Computed values

Compound  Case  Functional  Remark  Transition level above valence band of 4H-SiC (0/-1) [eV]  Transition level above valence band of 4H-SiC (-1/-2) [eV]
Si on C's site near the interface of SiO2 on the polar faces of 4H-SiC  3.0 Å into the 4H-SiC from interface 2, the C face, (000-1), of 4H-SiC against SiO2, at a site bonded to 4 Si  TASK  one site in one model; a metastable level in HSE06; the same calculation in HSE06 missed its lab check  2.91  2.70